Calculated properties

At the r2SCAN level, Cr2Pd9Bi (P4/mmm) shows a computed band gap including spin-orbit coupling of 0.00 eV.
According to r2SCAN, Sc3MgPt2 (P4/mmm) has a computed band gap including spin-orbit coupling of 0.00 eV.
According to r2SCAN, KNiUS4 (P2_1/m) has a computed band gap including spin-orbit coupling of 0.00 eV.
According to r2SCAN, HfFe6P4 (P-6m2) has a computed band gap including spin-orbit coupling of 0.00 eV.
At the r2SCAN+rVV10 level, CsCuUTe4 (P2_1/m) shows a computed band gap including spin-orbit coupling of 0.00 eV.
According to HSE06, CaY2SnC (P4/mmm) has a computed band gap including spin-orbit coupling of 0.00 eV.
According to HSE06, Ba3Au2Zn2P4 (P-3m1) has a computed band gap including spin-orbit coupling of 0.00 eV.
At the r2SCAN level, Y5Cu2Te (I4/mcm) shows a computed band gap including spin-orbit coupling of 0.00 eV.